DFT results

With r2SCAN, we obtain for WPt$_2$ (#71) ((001) in-plane biaxial strain of +1%) a mean density of states in a window of roughly ±0.2 eV centred on E$_F$ of 0.541 states/eV per atom, an average v$_F$ of 5.744 10⁵ m/s, an elastic strain energy of 5.704 meV per atom and a ⟨σ$_∥$⟩ (tension positive) of 5.899 GPa.
With HSE06, we obtain for Cs$_3$Ta$_2$NbO$_9$ (#65) a theoretical density of 8.024 g/cm^3, a mean nearest-neighbour distance of 2.217 Å, a unit-cell parameter a of 5.795 Å, a unit-cell edge length b of 17.39 Å, a lattice constant c of 4.098 Å and a Cs-site bond length averaged over the 12 nearest neighbours of 2.898 Å.